DFT results

* Li₂BiPO₆ [P4/m, #83], at 6 GPa: PBE average DOS within approximately ±0.2 eV of the Fermi level 0.379 states/eV per atom
* intermetallic Co₂Cu [P3̄m1, #164], +1.5% biaxial strain in the (0001) plane: PBEsol average DOS within approximately ±0.2 eV of the Fermi level 0.745 states/eV per atom, mean Fermi velocity ⟨v_F⟩ 3.685 10⁵ m/s, spin polarization ratio near the Fermi energy -56.13 %, highest spin moment of any atom 1.602 Bohr magnetons, strain energy E_s 6.410 meV atom⁻¹, average in-plane stress (tensile positive) 6.346 GPa